Calculated properties

Calculations on Ta5Cr (C2/m) with PET-OMat-S (machine-learned potential) yield an energy of formation of 0.03 eV/atom.
With SevenNet-0 (machine-learned potential), we obtain for ScPt2Cu (I4/mmm) an energy of formation of -0.89 eV/atom.
Calculations on Zr3Ti2NbN6 (P3m1) with DFT-PBEsol yield a volume of 10.7 Å³/atom.
Calculations on GeAl2O4 (Ama2) with MACE-MPA-0 (machine-learned potential) yield an energy of formation of -2.59 eV/atom.
With PET-OMat-S (machine-learned potential), we obtain for HfZr2Co6Sn3 (Immm) a shear modulus (Hill average) of 83.32 GPa, a Young's modulus (Hill average) of 209.8 GPa, a Poisson's ratio (Hill average) of 0.259, a longitudinal speed of sound in a polycrystal of 5.176 km/s, a transverse speed of sound in a polycrystal of 2.950 km/s and an elastic Debye temperature of 391.7 K.
With DFT-r2SCAN, we obtain for ordered In0.2Al0.8N (I-4m2) a mean electron mass of 0.31 m_e.
Calculations on YTlGeI6 (P312) with mBEEF yield a volume of 45.1 Å³/atom.
Calculations on Cd4Zn3S5Te2 (R3m) (+1% biaxial strain in the (0001) plane, other dimensions held) with DFT-r2SCAN yield an energy relative to the unstrained cell of 1.905 meV/atom and a mean in-plane stress, positive in tension of 1.176 GPa.
Calculations on SnPbGeSi (I212121) with LAK (remark: doubtful: it includes the strain energy of another functional's geometry) yield an energy of mixing from Sn2GeSi and Pb2GeSi in the I212121 structure of -2.829 meV/atom.
With DFT (LDA), we obtain for FeCd2Ag (P4/mmm) a density of states within about 0.2 eV of the Fermi level of 0.615 states/eV per atom, a mean Fermi velocity of 4.811 10⁵ m/s, a spin polarisation near the Fermi level of -42.00 % and a largest spin moment on one atom of 2.379 μB.
With r²SCAN+D3(BJ)-ATM, we obtain for SrCdO2 (Pnma) a mean electron mass of 0.29 m_e.
With PBEsol+D3(BJ), we obtain for AuAlS2 (P63/mmc) a lowest optical phonon at the zone centre (negative if imaginary) of 26.68 cm⁻¹, a mean electronic relative permittivity of 8.454, a long-wavelength refractive index (mean over directions) of 2.908 and a birefringence (extraordinary less ordinary index) of 0.325.